With HISS, we obtain for ScIrGa2 in Cmcm (at 6 GPa) a lowest optical-branch frequency at the BZ center (negative for an imaginary mode) of 66.21 cm⁻¹.
With r2SCAN meta-GGA, we obtain for Mo2Si3C5 in R3m, #160 (-0.5% uniaxial deformation along [0001]) a DOS near EF (about ±0.2 eV) of 0.303 states/eV per atom, an energy relative to the unstrained structure of 0.389 meV per atom and a uniaxial tensile stress (negative in compression) of -2.153 GPa.
Calculations on Cd2HgSe3 in Cc (+1.5% biaxial strain in the (001) plane) with r2SCAN meta-GGA yield an a of 7.644 Å, a b of 13.24 Å, a lattice parameter c of 7.459 Å, a density ρ of 6.203 g cm⁻³, an average nearest-neighbor distance ⟨dNN⟩ of 2.667 Å and a shortest Hg nearest-neighbour distance of 2.686 Å.
With r2SCAN meta-GGA, we obtain for InKCl2 in R-3m, #166 an atomic volume of 39.1 A^3/atom.
With Stillinger-Weber (force field), we obtain for ZnCd3Se3Te in Pm, #6 (remark: without LO-TO splitting) a highest Γ-point phonon frequency of 302 cm⁻¹.
With PET-OMAD-S (machine-learned potential), we obtain for YMoN3 in Cmcm (remark: without LO-TO splitting) a highest Γ-point phonon frequency of 921 cm⁻¹.
Calculations on titanium orthosilicate (TiSiO4) in I-4, #82 (biaxial ε∥ = -1.5%, (001) plane) with DFT-LDA (remark: doubtful: the cell's symmetry or starting geometry may have kept it from a lower structure) yield an energy relative to the unstrained structure of 2.485 meV per atom and a ⟨σ∥⟩ (tension positive) of -1.379 GPa.
With HSE06 hybrid DFT, we obtain for Ga5IrY in P4/mmm, #123 a formation energy of -0.65 eV atom⁻¹.
Calculations on CdBaOS in P6_3mc, #186 with SevenNet-l3i5 (machine-learned potential) yield a GH of 19.85 GPa, a polycrystalline Young's modulus (Hill) of 52.65 GPa, a second-order elastic constant C11 of 81.75 GPa, a second-order elastic constant C12 of 39.85 GPa, a second-order elastic constant C13 of 38.25 GPa and a second-order elastic constant C33 of 62.48 GPa.
Calculations on PbTe3 in P4/mmm, #123 (in the unit cell of SnTe3) with SevenNet-0 (machine-learned potential) (remark: without LO-TO splitting) yield a highest Γ-point phonon frequency of 93 cm⁻¹.
Calculations on HgMgNi4Fe2N2 in I4/mmm, #139 with DFT-LDA (remark: doubtful: it includes the strain energy of another functional's geometry) yield a ΔE_mix vs. P4/mmm FeNi2HgN and P4/mmm FeNi2MgN of 6.668 meV per atom.
With DFT (PBEsol), we obtain for B2CTe in I-42d, #122 a second-order elastic constant C44 of 173.7 GPa, a VRH Poisson's ratio of 0.176, a speed of sound (longitudinal, polycrystalline) of 7.848 km s⁻¹, a polycrystalline shear wave velocity of 4.921 km s⁻¹ and a Debye characteristic temperature from elastic data of 718.9 K.
With DFT (PBEsol), we obtain for Sn4STe3 in R-3m (+1% uniaxial strain along [11-20]) an atomic volume of 29.1 A^3/atom.
Calculations on LaK2RbBr6 in R3, #146 with MACE-MPA-0+D3(BJ) (machine-learned potential) yield a GH of 3.40 GPa, a polycrystalline Young's modulus (Hill) of 9.35 GPa, a second-order elastic constant C11 of 19.00 GPa, a second-order elastic constant C12 of 12.44 GPa, a second-order elastic constant C13 of 9.18 GPa and a second-order elastic constant C33 of 14.67 GPa.
With r2SCAN meta-GGA, we obtain for CaLiIn5 in P4/mmm a density ρ of 5.981 g cm⁻³, an average nearest-neighbor distance ⟨dNN⟩ of 2.965 Å, an a of 4.792 Å, a lattice parameter c of 7.508 Å and an average of the 8 shortest interatomic distances from the Li site of 2.845 Å.
Calculations on orthorhombic lanthanum tantalate (biaxial ε∥ = +3%, (100) plane) with HSE06 hybrid DFT yield a calculated band gap of 5.12 eV.